TiTaSi$_4$ (010) surface (space group P2/c, No. 13), t$_{film}$ = 8.6 Å | PBE (remark: doubtful: it includes the strain energy of another functional's geometry) | E$_{surf}$ 2.27 J/m2
rock-salt LaAs (space group Fm-3m), (001) surface, 6.2 Å film | PBEsol (remark: doubtful: it includes the strain energy of another functional's geometry) | E$_{surf}$ 0.65 J/m2